Sr2Pt [Fm-3m, no. 225] by r²SCAN → bulk modulus B 38 GPa
Y3AgN [Imma, no. 74] by r²SCAN → distance between the nearest yttrium and nitrogen atoms 2.42 Å, distance between the nearest yttrium and silver atoms 2.87 Å